First-principles data

Calculations on Cd2SiGePAs3 (P1, #1) with r2SCAN0 yield a theoretical band gap of 2.24 eV.
With HSE12, we obtain for the (11-20) surface plane of Zn2KCsAs2 (P-3m1, #164) (d_slab = 4.2 Å) a theoretical band gap of 2.05 eV.
Calculations on a substitutional Pb impurity at the Al site in AlGa2Sb3 (P31m, #157) (substituted fraction x = 1/6) with DFT-PBEsol yield a theoretical gap between filled and empty levels of 0.000 eV.
Calculations on Ga3Al5P4As4 (P1, #1) with HISS+SOC yield a density of states within about 0.4 eV of the Fermi level of 0.207 states/eV per atom.